We ran WC on CrCd3 (space group Pm-3m) (remark: not the ground state) and found that its volume is 19.0 Å³/atom.

We ran PBEsol on Ta2VWC3 (space group Cm) and found that its volume is 11.4 Å³/atom.

We ran r2SCAN+D3(BJ) on HfS3 (space group Cmcm) (biaxial ε∥ = +2%, (010) plane) and found that its volume is 21.3 Å³/atom.

When NbW3S4Se4 (space group Imm2) (ε_[001] = +1%, uniaxial) is calculated with GFN1-xTB (tight binding), the volume is 17.7 Å³/atom.